Calculated properties

orthorhombic CoFe (space group Imma, no. 74), (001) surface, 11.9 Å film by PET-OMat-S (machine-learned potential) -> surface energy γ 2.27 J/m^2
MgZnO2 (space group C2/m), (010) surface, 4.5 Å film by DFT-r2SCAN -> surface energy γ 2.21 J/m^2
monoclinic Zn2SSe (space group Cm, no. 8), neutral point defect Va_Zn (site 1 of 6), 36-atom cell by PBE+rVV10L -> computed maximum bandgap in the neighbourhood of the Fermi energy 1.672 eV, computed ε(lowest unoccupied) − ε(highest occupied) 0.000 eV
tetragonal CoGa2 (space group P4/mmm, no. 123), (001) surface, 22.8 Å film by vdW-DF-cx -> electronic DOS in a window of about ±0.2 eV centered on the Fermi energy 0.556 states/eV per atom